Calculated properties

crystal & symmetry & system & theory & result \\
\hline
m-Ni4B3 & - & (11-1)-oriented surface & the study of adsorption in HSE06 (starting from r2SCAN's structures) & H adsorption energy (HSE06) -0.41 eV; E_ads of CO (HSE06) -1.54 eV; HSE06 adsorption energy of H relative to that of CO 1.13 eV \\
Zr4PdCuGe4P2S2 & I4/mmm & - & r2SCAN & magnetization M 0.00 μB per atom \\
RuBO3 & R-3c & neutral missing O atom (v_O) & r2SCAN & total magnetic moment difference (cell with one vacancy minus perfect cell) 0.00 μB \\
Li4Sr2SbTe2Br & P3m1 & - & HSE06 & calculated E_g^dir 1.04 eV; calculated band gap with SOC 0.86 eV \\